DFT results

When vacancy-mediated vanadium diffusion in Mo2C in Pbcn, no. 60 (on the Mo site, paired with a V_Mo, axes a < c < b) is calculated with RPBE on r2SCAN geometries (remark: the same calculation in r2SCAN missed its lab check; a structure wasn't relaxed in its final electronic state), the activation energy for diffusion with a frozen-in vacancy concentration is 2.53 eV.
We ran RPBE on r2SCAN geometries on vacancy-mediated W diffusion in OsAl in Pm-3m, no. 221 (from substitutional W on the Os sublattice plus an Os vacancy, the most stable pair having W on an Al site) (remark: the same calculation in r2SCAN missed its lab check; may not be converged with the cell's size; an upper bound) and found that its activation energy for diffusion with a frozen-in vacancy concentration is 2.42 eV.